Relaxed structures from a DFT study of a Si vacancy near the interface of HfO2/SiO2 on Si0.75Ge0.25(001) strained to Si

They can include metastable forms and reference structures, such as a clean host or a free molecule. Learned potentials proposed many of the starting structures, and made any amorphous part.

A periodic cell (Ge22H4Hf33O130Si99, charge -2), relaxed in r2SCAN:
288
Lattice="10.8885 0 0 0 10.8885 0 1.0626 -0.3853 38.1647" pbc="T T T"
O 2.839 2.782 0.042
O 8.295 8.163 0.095
Si 9.463 9.297 0.229
Si 4.032 3.889 0.251
Si 1.982 7.092 0.335
Si 4.043 9.421 0.313
Si 1.579 1.793 0.368
Si 7.187 7.021 0.436
Si 7.489 1.832 0.521
Si 9.127 3.606 0.514
Si 0.225 8.165 1.536
Ge 2.798 0.087 1.577
Si 5.659 2.802 1.633
Si 8.503 0.079 1.653
Si 3.054 5.533 1.667
Ge 5.57 8.223 1.668
Ge 0.066 2.832 1.809
Ge 8.29 5.428 1.762
Si 4.269 1.416 2.968
Si 9.793 6.818 3.008
Si 1.496 9.55 3.013
Ge 7.014 9.654 3.008
Ge 1.551 4.286 3.083
Si 4.313 6.831 3.142
Si 9.759 1.329 3.184
Si 6.899 4.123 3.159
Si 5.585 0.074 4.402
Si 8.338 2.745 4.446
Ge 2.902 2.751 4.412
Si 2.897 8.226 4.413
Ge 8.388 8.189 4.389
Si 0.224 -0.01 4.498
Si 5.63 5.495 4.547
Si 0.205 5.614 4.541
Si 1.617 1.322 5.846
Si 6.935 1.428 5.775
Si 4.241 4.132 5.833
Si 9.736 4.117 5.808
Si 9.746 9.516 5.819
Si 4.246 9.602 5.792
Si 7.028 6.844 5.859
Si 1.512 7.032 5.911
Ge 8.32 0.018 7.119
Si 0.219 2.706 7.154
Si 5.589 2.745 7.151
Ge 2.867 5.539 7.195
Si 8.428 5.503 7.201
Si 5.618 8.221 7.17
Ge 2.687 10.637 7.351
Ge 0.313 8.545 7.465
Si 9.843 1.221 8.503
Ge 4.26 1.315 8.503
Ge 6.984 4.101 8.504
Si 1.53 4.098 8.557
Si 4.209 6.939 8.585
Si 9.778 6.872 8.552
Si 7.005 9.528 8.569
Si 0.346 10.479 9.672
Si 5.683 0.005 9.94
Ge 8.397 2.625 9.909
Si 2.927 2.746 9.887
Si 5.58 5.477 9.926
Si 11.093 5.474 9.931
Si 8.356 8.142 9.932
Ge 2.743 8.437 9.901
Si 1.547 1.204 10.983
Si 9.724 4.071 11.23
Si 4.29 4.078 11.333
Si 1.595 6.826 11.298
Si 6.981 6.783 11.269
Si 4.368 9.504 11.277
Si 9.741 9.493 11.296
Si 7.021 1.302 11.377
Ge 11.066 2.534 12.428
Ge 2.975 0.077 12.494
Si 5.668 2.701 12.733
Ge 8.349 5.421 12.665
Si 2.969 5.501 12.679
Ge 5.687 8.139 12.739
Si 11.092 8.128 12.678
Si 8.369 -0.074 12.757
Ge 1.552 3.978 13.797
Si 1.649 9.559 13.862
Si 9.784 1.273 14.031
Si 4.299 1.303 14.062
Si 6.99 4.065 14.139
Si 9.749 6.792 14.075
Si 4.232 6.865 14.178
Ge 7.056 9.476 14.318
Si 2.64 2.463 15.2
Si 10.926 5.124 15.178
Si 0.561 0.145 15.284
Si 8.717 2.922 15.288
Si 3.267 8.737 15.337
Si 5.851 5.726 15.429
Si 5.071 10.378 15.373
Si 8.254 7.789 15.611
O 1.584 1.338 15.766
O 9.825 4.038 15.813
O 7.064 6.712 15.923
H 0.837 5.699 16.287
O 3.053 3.286 16.558
O 8.178 2.159 16.651
O 11.191 10.226 16.715
H 5.3 -0.087 16.79
O 2.491 8.629 16.836
O 5.13 5.357 16.864
O 8.895 8.043 17.132
Si 1.282 9.336 17.663
Si 7.872 2.678 18.138
Si 2.599 3.346 18.095
O 6.479 3.501 18.09
O 10.047 5.882 18.17
O 1.076 3.935 18.257
Si 5.317 4.612 18.261
Si 9.797 7.474 18.345
O 11.228 8.226 18.39
O 2.689 1.873 18.743
O 9.227 3.436 18.666
O 3.831 4.177 18.791
Si 10.507 4.455 18.791
O 1.951 10.228 18.856
O 7.491 1.458 19.116
O 5.938 5.541 19.451
Si 2.06 0.73 19.667
O 9.025 7.709 19.802
O 0.56 1.258 20.052
O 6.671 10.051 20.155
Si 7.537 0.528 20.412
O 10.718 4.699 20.379
O 9.125 0.225 20.651
O 2.914 0.559 21.036
Si 6.371 5.159 20.959
Si 10.398 1.012 21.224
O 7.817 4.515 21.267
Si 9.197 7.963 21.388
Hf 5.994 8.769 21.461
O 5.27 4.131 21.607
O 6.36 6.63 21.675
O 7.058 1.205 21.798
O 3.242 5.742 21.835
O 10.343 8.939 21.793
Hf 9.715 4.443 21.977
O 10.032 2.393 22.077
O 4.14 8.215 22.061
O 7.844 8.53 22.212
O 2.829 3.13 22.334
O 9.326 6.555 22.254
O 1.54 7.682 22.325
Si 3.875 4.346 22.356
O 11.072 0.27 22.505
Si 3.004 7.169 22.541
O 5.406 10.244 22.736
Hf 3.123 1.019 22.936
O 11.279 4.795 23.316
Hf 0.688 9.222 23.3
Hf 7.571 6.605 23.486
O 2.586 9.939 23.459
Hf 6.568 0.835 23.682
O 4.884 1.93 23.735
O 1.585 1.802 23.914
O 3.829 4.578 24.017
O 6.455 4.983 23.991
Hf 10.429 1.528 24.122
O 8.847 4.846 24.128
O 8.399 1.961 24.171
O 3.336 7.187 24.216
O 5.872 7.59 24.209
Hf 1.833 3.815 24.344
Hf 4.438 9.175 24.286
O 11.45 7.817 24.834
Hf 10.414 6.021 24.894
O 8.71 7.434 24.948
O 10.623 10.589 24.902
O 6.209 10.135 25.055
O 3.705 0.321 25.232
Hf 7.492 3.588 25.18
Hf 5.028 5.904 25.153
O 10.987 3.055 25.43
O 1.364 5.468 25.634
O 6.565 1.659 25.701
Hf 4.526 2.179 25.876
O 2.706 2.999 26.073
O 5.575 3.994 26.103
Hf 2.146 7.303 26.18
O 3.704 8.758 26.193
O 6.682 6.263 26.495
O 3.746 6.007 26.675
O 8.589 9.759 26.686
O 9.777 5.989 26.772
Hf 6.807 -0.248 26.918
Hf 8.286 7.574 26.945
O 1.444 0.761 27.016
O 1.272 9.11 27.037
Hf 10.51 10.406 26.961
O 7.983 3.748 27.072
Hf 3.01 10.46 27.072
O 9.91 1.438 27.207
Hf 0.929 2.701 27.332
O 4.68 0.885 27.517
O 6.471 8.82 27.723
Hf 6.498 4.907 28.062
O 1.939 6.898 28.238
O 9.963 7.942 28.179
O 7.251 1.13 28.354
O 10.378 3.907 28.363
Hf 8.865 2.488 28.549
O 2.227 3.786 28.486
O 4.892 3.674 28.633
Hf 3.372 5.462 28.668
O 8.013 6.168 28.711
Hf 9.945 5.848 28.92
O 5.214 6.389 29.014
O 2.763 9.718 29.038
O 10.608 10.326 29.042
Hf 0.823 8.504 29.15
Hf 5.583 1.875 29.38
O 0.911 1.861 29.508
O 7.29 3.466 29.57
Hf 5.743 8.332 29.558
O 5.399 10.497 29.838
O 3.709 1.509 30.054
O 11.059 6.929 30.271
O 9.27 1.878 30.436
Hf 2.338 2.97 30.373
O 2.886 5.109 30.547
O 7.362 8.206 30.527
Hf 3.591 10.368 30.698
Hf 10.886 0.484 30.757
O 9.526 4.67 30.889
O 4.384 8.476 31.052
O 0.901 9.357 31.054
O 5.828 2.513 31.401
Hf 7.914 3.248 31.571
O 1.927 0.856 31.766
O 1.031 3.684 31.817
Si 10.555 4.504 32.119
Si 7.695 8.397 32.1
O 3.48 3.378 32.234
O 7.051 4.933 32.229
O 9.157 7.832 32.346
Hf 11.15 7.87 32.328
O 9.861 0.093 32.44
O 2.376 7.21 32.423
O 7.452 9.944 32.473
Hf 2.495 5.182 32.642
Si 4.813 2.602 32.686
O 7.782 1.694 32.768
O 11.218 5.812 32.783
O 6.481 7.588 32.911
O 3.185 9.837 32.863
O 4.242 1.109 33.024
Si 8.388 0.243 33.093
O 4.703 5.944 33.098
Hf 4.032 7.95 33.142
Si 2.726 0.478 33.164
O 9.717 3.593 33.205
Si 6.354 5.935 33.258
O 5.42 3.323 34.009
O 11.161 8.736 34.094
O 1.901 0.785 34.475
O 2.429 5.2 34.589
O 8.232 0.071 34.709
O 7.16 5.841 34.664
Si 9.947 3.441 34.886
O 3.389 7.606 34.976
O 11.479 2.891 35.184
O 8.744 2.512 35.385
O 9.608 4.926 35.402
O 9.229 7.477 35.377
O 3.458 2.552 35.453
Si 10.724 8.148 35.539
Si 1.928 1.973 35.606
Si 5.086 2.807 35.554
Si 8.461 6.072 35.639
Si 2.413 6.447 35.629
Si 7.773 1.245 35.732
O 6.16 1.564 35.653
O 11.785 6.967 35.843
O 5.427 3.808 36.783
O 10.806 9.216 36.773
O 1.828 1.304 37.064
O 2.814 5.887 37.088
O 7.851 6 37.129
O 8.109 0.797 37.223
H 10.654 3.635 37.335
H 5.755 9.603 37.261
O 3.998 7.933 37.969

A periodic cell (Ge22H4Hf33O130Si99, charge +2), relaxed in HSE06:
288
Lattice="10.8885 0 0 0 10.8885 0 1.0626 -0.3853 38.1647" pbc="T T T"
O 2.842 2.706 0.162
Si 4.042 3.804 0.239
O 8.316 8.094 0.21
Si 9.474 9.228 0.209
Si 1.586 1.697 0.333
Si 1.972 6.973 0.304
Si 4.054 9.33 0.281
Si 7.207 6.937 0.403
Si 7.499 1.755 0.504
Si 9.138 3.522 0.516
Ge 2.818 0.004 1.548
Si 0.237 8.086 1.504
Si 5.67 2.728 1.636
Ge 5.576 8.132 1.635
Si 8.517 0.012 1.67
Si 3.039 5.413 1.681
Ge 0.059 2.692 1.794
Ge 8.293 5.341 1.751
Si 4.277 1.319 2.947
Si 9.812 6.736 2.953
Si 1.503 9.478 2.963
Ge 7.012 9.543 2.968
Si 6.907 4.046 3.146
Ge 1.551 4.093 3.079
Si 4.336 6.743 3.095
Si 9.771 1.254 3.215
Si 2.876 8.136 4.343
Ge 8.393 8.098 4.345
Si 5.597 0.017 4.389
Si 8.341 2.681 4.442
Si 0.187 5.457 4.449
Ge 2.918 2.564 4.493
Si 5.627 5.42 4.518
Si 0.26 10.77 4.502
Si 4.37 9.378 5.643
Si 6.978 1.326 5.761
Si 4.224 4.073 5.792
Si 9.731 4.058 5.782
Si 1.55 6.82 5.753
Si 7.028 6.783 5.799
Si 9.707 9.474 5.76
Si 1.573 1.139 6.005
Ge 8.37 -0.007 7.136
Ge 5.614 2.708 7.112
Ge 0.234 8.206 7.143
Si 0.211 2.696 7.197
Ge 2.899 5.475 7.162
Si 8.425 5.473 7.184
Si 5.663 8.173 7.191
Ge 1.686 9.864 8.23
Si 9.7 1.395 8.539
Si 1.528 4.12 8.543
Si 4.293 6.832 8.536
Si 7.022 9.536 8.549
Ge 6.992 4.144 8.571
Si 9.753 6.842 8.585
Si 4.446 1.562 8.786
Si 11.082 0.047 9.829
Ge 2.959 8.341 9.81
Si 5.706 -0.004 9.949
Si 11.097 5.484 9.934
Si 8.374 8.198 9.933
Ge 8.347 2.729 9.969
Si 2.909 2.86 9.952
Si 5.616 5.506 9.952
Si 1.538 1.414 11.13
Si 1.555 6.919 11.233
Si 9.699 4.163 11.279
Si 6.987 6.86 11.28
Si 4.351 9.586 11.294
Si 9.725 9.578 11.295
Si 6.985 1.397 11.405
Si 4.318 4.177 11.386
Ge 2.954 0.151 12.509
Ge 11.042 2.692 12.537
Ge 8.323 5.505 12.697
Si 2.967 5.641 12.653
Ge 5.676 8.211 12.742
Si 11.091 8.222 12.651
Si 8.342 -0.006 12.756
Si 5.642 2.769 12.776
Ge 1.558 4.149 13.824
Si 1.643 9.623 13.853
Si 9.745 1.346 14.035
Si 4.272 1.37 14.082
Si 9.739 6.891 14.057
Si 6.975 4.135 14.163
Si 4.229 6.951 14.185
Ge 7.034 9.554 14.325
Si 2.619 2.568 15.206
Si 10.907 5.245 15.211
Si 0.533 0.206 15.269
Si 8.695 2.985 15.318
Si 3.252 8.809 15.343
Si 5.056 10.453 15.386
Si 5.827 5.786 15.453
O 1.524 1.444 15.637
Si 8.253 7.866 15.623
O 9.806 4.125 15.725
O 7.053 6.791 15.824
H 0.786 5.839 16.319
O 8.17 2.207 16.64
O 3.007 3.358 16.55
O 11.199 10.287 16.667
H 5.317 -0.007 16.787
O 2.463 8.687 16.79
O 5.117 5.444 16.863
O 8.891 8.098 17.104
Si 1.27 9.402 17.666
O 6.452 3.554 17.98
Si 7.842 2.735 18.149
Si 2.56 3.415 18.114
O 10.037 5.945 18.131
O 1.045 4.021 18.214
Si 5.31 4.661 18.269
O 11.207 8.289 18.333
Si 9.781 7.527 18.361
O 9.202 3.516 18.593
O 2.642 1.93 18.705
O 3.814 4.237 18.753
Si 10.48 4.525 18.806
O 1.965 10.304 18.798
O 7.44 1.528 19.11
O 5.956 5.561 19.436
Si 2.052 0.787 19.674
O 9.009 7.769 19.778
O 11.434 1.274 20.034
O 6.647 10.092 20.116
Si 7.513 0.561 20.401
O 10.687 4.749 20.369
O 9.11 0.277 20.572
O 2.926 0.604 21.003
Si 6.374 5.195 20.967
Si 10.37 1.039 21.206
O 7.81 4.53 21.232
Si 9.182 8 21.386
Hf 5.981 8.816 21.456
O 5.259 4.175 21.582
O 6.369 6.672 21.65
O 7.058 1.218 21.79
O 3.232 5.77 21.823
O 10.352 8.952 21.754
O 10.018 2.423 22.042
Hf 9.692 4.469 22
O 4.143 8.235 22.026
O 9.292 6.583 22.217
O 7.838 8.577 22.192
O 2.843 3.157 22.322
O 1.548 7.718 22.3
Si 3.872 4.382 22.352
O 11.019 0.284 22.483
Si 3.006 7.2 22.526
O 5.394 10.273 22.733
Hf 3.129 1.047 22.93
O 11.265 4.813 23.304
Hf 0.689 9.242 23.283
O 2.582 9.972 23.428
Hf 7.56 6.648 23.489
Hf 6.567 0.855 23.687
O 4.877 1.942 23.736
O 1.572 1.826 23.868
O 3.826 4.612 24.004
O 6.458 5.019 23.982
Hf 10.424 1.547 24.106
O 8.842 4.87 24.092
O 8.394 1.992 24.156
O 3.336 7.223 24.198
O 5.865 7.616 24.203
Hf 1.832 3.836 24.333
Hf 4.428 9.204 24.289
O 11.45 7.831 24.813
Hf 10.413 6.036 24.888
O 8.716 7.44 24.943
O 10.634 10.618 24.889
O 6.21 10.158 25.048
Hf 5.028 5.923 25.15
O 3.7 0.329 25.228
Hf 7.485 3.612 25.175
O 10.992 3.066 25.413
O 1.362 5.486 25.613
O 6.562 1.68 25.685
Hf 4.524 2.188 25.87
O 2.699 3.008 26.046
O 5.57 4.009 26.088
Hf 2.142 7.316 26.167
O 3.697 8.773 26.185
O 6.686 6.263 26.489
O 3.739 6.026 26.669
O 8.603 9.759 26.678
O 9.772 5.987 26.764
Hf 6.82 -0.257 26.911
Hf 8.289 7.574 26.943
Hf 10.52 10.426 26.942
O 1.449 0.771 27.023
O 1.268 9.115 27.033
O 7.97 3.744 27.073
Hf 3.01 10.467 27.073
O 9.921 1.453 27.201
Hf 0.922 2.708 27.31
O 4.679 0.894 27.511
O 6.504 8.811 27.725
Hf 6.495 4.909 28.056
O 1.919 6.886 28.225
O 9.962 7.917 28.186
O 7.248 1.125 28.34
O 10.372 3.902 28.366
Hf 8.858 2.486 28.537
O 2.229 3.769 28.481
O 4.894 3.664 28.627
Hf 3.36 5.459 28.646
O 8.012 6.157 28.71
Hf 9.944 5.847 28.899
O 5.2 6.384 29.007
O 2.759 9.697 29.034
O 10.611 10.315 29.027
Hf 0.818 8.498 29.131
Hf 5.582 1.866 29.354
O 0.907 1.854 29.534
O 7.28 3.445 29.573
Hf 5.764 8.317 29.552
O 5.387 10.456 29.804
O 3.723 1.487 30.071
O 11.046 6.924 30.282
O 9.244 1.844 30.432
Hf 2.349 2.951 30.358
O 2.88 5.092 30.539
O 7.372 8.197 30.547
Hf 10.878 0.467 30.738
Hf 3.597 10.341 30.679
O 9.529 4.611 30.938
O 0.895 9.338 31.045
O 4.411 8.46 31.072
O 5.852 2.457 31.415
Hf 7.916 3.208 31.552
O 1.94 0.819 31.773
O 1.064 3.663 31.834
Si 10.58 4.465 32.139
Si 7.705 8.393 32.109
O 3.512 3.371 32.226
O 7.068 4.89 32.26
Hf 11.149 7.837 32.285
O 9.877 0.073 32.446
O 2.391 7.193 32.435
O 9.163 7.835 32.385
O 7.454 9.936 32.497
Hf 2.511 5.165 32.605
Si 4.823 2.572 32.674
O 7.82 1.694 32.829
O 11.233 5.787 32.782
O 6.504 7.568 32.929
O 3.214 9.816 32.879
Si 8.411 0.227 33.089
O 4.239 1.106 33.075
O 4.728 5.928 33.116
Hf 4.053 7.931 33.118
Si 2.737 0.447 33.154
O 9.791 3.553 33.266
Si 6.375 5.919 33.251
O 5.419 3.278 34.028
O 11.198 8.666 34.11
O 1.916 0.754 34.479
O 2.424 5.163 34.583
O 8.273 0.031 34.721
O 7.187 5.816 34.673
Si 9.99 3.396 34.907
O 3.431 7.569 35.006
O 11.511 2.853 35.287
O 3.488 2.486 35.55
O 8.816 2.46 35.48
Si 5.11 2.745 35.538
O 9.63 4.862 35.477
O 9.272 7.418 35.45
Si 10.77 8.089 35.53
Si 1.953 1.918 35.601
Si 8.488 6.017 35.619
Si 2.449 6.408 35.595
Si 7.816 1.201 35.721
O 6.206 1.535 35.699
O 11.846 6.957 35.945
O 5.433 3.725 36.822
O 10.798 9.165 36.8
O 1.853 1.212 37.07
O 2.847 5.799 37.076
O 7.86 5.947 37.13
O 8.111 0.724 37.243
H 5.753 9.502 37.228
H 10.726 3.583 37.382
O 4.009 7.826 38.057

A periodic cell (Ge22H4Hf33O130Si99, charge +1, net moment 1 μB), relaxed in HSE06:
288
Lattice="10.8885 0 0 0 10.8885 0 1.0626 -0.3853 38.1647" pbc="T T T"
O 2.839 2.698 0.142
O 8.306 8.094 0.194
Si 9.468 9.226 0.225
Si 1.583 1.692 0.345
Si 4.037 3.798 0.255
Si 1.965 6.965 0.324
Si 4.044 9.321 0.3
Si 7.199 6.939 0.417
Si 7.491 1.752 0.524
Si 9.133 3.515 0.534
Si 0.229 8.081 1.517
Ge 2.81 -0.001 1.563
Si 8.508 0.006 1.682
Si 5.661 2.721 1.651
Si 3.03 5.401 1.698
Ge 5.569 8.13 1.652
Ge 0.059 2.686 1.805
Ge 8.286 5.341 1.757
Si 4.267 1.314 2.967
Si 9.805 6.73 2.965
Si 1.493 9.473 2.979
Ge 6.999 9.547 2.989
Ge 1.556 4.07 3.108
Si 4.328 6.736 3.111
Si 9.767 1.246 3.226
Si 6.903 4.046 3.156
Si 5.594 0.025 4.412
Si 2.87 8.134 4.359
Ge 8.381 8.095 4.35
Ge 2.918 2.541 4.535
Si 8.336 2.676 4.45
Si 0.188 5.45 4.454
Si 5.618 5.411 4.532
Si 0.251 10.767 4.519
Si 4.354 9.388 5.668
Si 6.95 1.365 5.789
Si 4.252 4.04 5.824
Si 9.733 4.052 5.788
Si 1.541 6.812 5.761
Si 7.023 6.779 5.808
Si 9.689 9.468 5.765
Si 1.579 1.083 6.058
Ge 8.351 -0.002 7.136
Si 5.623 2.723 7.138
Si 0.212 2.689 7.205
Ge 2.898 5.458 7.16
Si 8.424 5.466 7.193
Ge 0.21 8.193 7.151
Si 5.662 8.176 7.203
Ge 1.676 9.879 8.165
Si 9.691 1.394 8.54
Ge 6.966 4.121 8.521
Si 4.287 6.826 8.531
Ge 4.288 1.396 8.566
Si 1.527 4.112 8.556
Si 9.744 6.833 8.587
Si 7.016 9.543 8.566
Si 11.088 0.046 9.816
Ge 2.956 8.358 9.782
Si 5.709 0.04 9.932
Si 2.936 2.841 9.916
Si 5.618 5.492 9.932
Si 11.098 5.485 9.934
Si 8.376 8.199 9.93
Ge 8.332 2.739 9.956
Si 1.548 1.424 11.105
Si 1.566 6.925 11.219
Si 9.699 4.154 11.267
Si 6.985 6.85 11.261
Si 4.367 9.598 11.254
Si 9.736 9.578 11.286
Si 6.995 1.379 11.394
Si 4.308 4.158 11.354
Ge 2.96 0.145 12.483
Ge 11.045 2.685 12.522
Si 2.977 5.633 12.632
Si 11.101 8.222 12.643
Si 8.359 0.003 12.747
Ge 8.326 5.505 12.682
Ge 5.671 8.207 12.714
Si 5.65 2.767 12.752
Ge 1.564 4.143 13.808
Si 1.649 9.631 13.844
Si 9.758 1.343 14.038
Si 9.744 6.889 14.043
Si 4.278 1.37 14.058
Si 6.977 4.131 14.145
Si 4.231 6.948 14.168
Ge 7.039 9.549 14.296
Si 2.63 2.567 15.187
Si 10.911 5.242 15.19
Si 0.546 0.216 15.262
Si 8.7 2.988 15.301
Si 3.261 8.811 15.325
Si 5.836 5.786 15.434
Si 5.064 10.453 15.36
Si 8.255 7.866 15.603
O 1.54 1.447 15.654
O 9.811 4.126 15.729
O 7.061 6.787 15.828
H 0.786 5.834 16.305
O 3.025 3.356 16.54
O 8.177 2.216 16.636
O 11.21 10.296 16.668
H 5.327 -0.012 16.763
O 2.478 8.693 16.786
O 5.131 5.441 16.855
O 8.895 8.097 17.095
Si 1.282 9.404 17.651
O 6.467 3.559 18.003
Si 7.857 2.739 18.14
Si 2.574 3.415 18.096
O 10.045 5.948 18.14
O 1.06 4.022 18.215
Si 5.317 4.665 18.257
Si 9.79 7.533 18.344
O 11.217 8.293 18.328
O 9.216 3.514 18.602
O 2.65 1.932 18.701
O 3.825 4.235 18.749
Si 10.494 4.525 18.796
O 1.968 10.298 18.803
O 7.462 1.53 19.108
O 5.952 5.569 19.436
Si 2.057 0.787 19.659
O 9.024 7.777 19.774
O 11.44 1.278 20.032
O 6.655 10.099 20.119
Si 7.523 0.568 20.398
O 10.699 4.745 20.366
O 9.116 0.275 20.59
O 2.927 0.611 20.998
Si 6.374 5.197 20.96
Si 10.382 1.042 21.205
O 7.812 4.538 21.237
Si 9.189 8.001 21.378
Hf 5.988 8.815 21.446
O 5.263 4.177 21.585
O 6.367 6.671 21.652
O 7.06 1.227 21.787
O 3.237 5.776 21.825
O 10.35 8.956 21.771
O 10.026 2.424 22.046
Hf 9.7 4.473 21.986
O 4.149 8.241 22.038
O 9.3 6.584 22.215
O 7.84 8.573 22.186
O 2.842 3.164 22.323
O 1.553 7.724 22.304
Si 3.875 4.387 22.351
O 11.038 0.29 22.482
Si 3.011 7.205 22.53
O 5.409 10.269 22.731
Hf 3.127 1.052 22.918
O 11.268 4.815 23.306
Hf 0.695 9.248 23.286
O 2.591 9.979 23.43
Hf 7.564 6.645 23.481
Hf 6.571 0.858 23.68
O 4.876 1.939 23.732
O 1.579 1.831 23.872
O 3.83 4.614 24.005
O 6.461 5.018 23.986
Hf 10.43 1.553 24.102
O 8.845 4.873 24.095
O 8.399 1.993 24.158
O 3.34 7.224 24.202
O 5.871 7.614 24.209
Hf 1.836 3.84 24.333
Hf 4.436 9.206 24.286
O 11.454 7.837 24.816
Hf 10.415 6.04 24.886
O 8.717 7.441 24.941
O 10.638 10.624 24.89
O 6.216 10.161 25.048
O 3.706 0.329 25.237
Hf 7.49 3.614 25.176
Hf 5.032 5.924 25.152
O 10.996 3.068 25.416
O 1.364 5.49 25.613
O 6.565 1.683 25.682
Hf 4.526 2.188 25.868
O 2.704 3.012 26.048
O 5.574 4.011 26.092
Hf 2.147 7.319 26.169
O 3.701 8.775 26.186
O 6.689 6.267 26.494
O 3.743 6.027 26.67
O 8.608 9.762 26.679
O 9.775 5.993 26.763
Hf 6.825 -0.251 26.91
Hf 8.293 7.575 26.942
Hf 10.526 10.43 26.944
O 1.455 0.773 27.025
O 1.273 9.118 27.036
O 7.974 3.747 27.075
Hf 3.017 10.468 27.077
O 9.926 1.455 27.206
Hf 0.928 2.71 27.313
O 4.685 0.9 27.514
O 6.505 8.82 27.728
Hf 6.499 4.912 28.058
O 1.926 6.892 28.228
O 9.965 7.92 28.187
O 7.252 1.131 28.34
O 10.377 3.906 28.366
Hf 8.863 2.49 28.541
O 2.232 3.774 28.483
O 4.898 3.671 28.633
Hf 3.365 5.462 28.651
O 8.016 6.161 28.711
Hf 9.948 5.85 28.903
O 5.204 6.391 29.009
O 2.765 9.701 29.041
O 10.616 10.319 29.028
Hf 0.821 8.501 29.137
Hf 5.585 1.871 29.359
O 0.91 1.858 29.534
O 7.285 3.449 29.575
Hf 5.764 8.324 29.556
O 5.394 10.467 29.811
O 3.724 1.493 30.069
O 11.052 6.925 30.281
O 9.25 1.849 30.432
Hf 2.35 2.956 30.363
O 2.883 5.094 30.541
O 7.372 8.2 30.548
Hf 10.882 0.47 30.742
Hf 3.602 10.349 30.688
O 9.533 4.617 30.937
O 0.892 9.341 31.049
O 4.415 8.468 31.075
O 5.852 2.466 31.417
Hf 7.919 3.214 31.559
O 1.941 0.821 31.771
O 1.064 3.667 31.836
Si 10.581 4.469 32.144
Si 7.707 8.394 32.112
O 3.512 3.373 32.228
O 7.068 4.895 32.26
Hf 11.152 7.843 32.298
O 9.878 0.077 32.446
O 2.394 7.196 32.436
O 9.165 7.834 32.379
O 7.459 9.937 32.498
Hf 2.513 5.168 32.615
Si 4.825 2.576 32.681
O 7.819 1.693 32.82
O 11.236 5.791 32.783
O 6.507 7.57 32.932
O 3.21 9.817 32.88
Si 8.412 0.229 33.095
O 4.24 1.103 33.062
O 4.73 5.932 33.117
Hf 4.052 7.933 33.132
Si 2.735 0.45 33.158
O 9.787 3.558 33.265
Si 6.377 5.921 33.258
O 5.418 3.278 34.032
O 11.191 8.672 34.115
O 1.913 0.758 34.478
O 2.43 5.168 34.585
O 8.272 0.036 34.723
O 7.187 5.817 34.675
Si 9.987 3.398 34.913
O 3.428 7.569 35.007
O 11.51 2.854 35.279
O 9.268 7.42 35.443
O 3.486 2.486 35.536
O 8.809 2.462 35.468
O 9.627 4.867 35.474
Si 10.764 8.093 35.541
Si 1.951 1.918 35.61
Si 5.109 2.746 35.55
Si 8.484 6.02 35.632
Si 2.447 6.408 35.61
Si 7.814 1.202 35.733
O 6.204 1.532 35.693
O 11.84 6.955 35.931
O 5.432 3.723 36.828
O 10.798 9.162 36.807
O 1.852 1.21 37.071
O 2.838 5.799 37.083
O 7.854 5.951 37.134
O 8.114 0.729 37.248
H 5.739 9.491 37.242
H 10.706 3.559 37.387
O 4.004 7.812 38.061
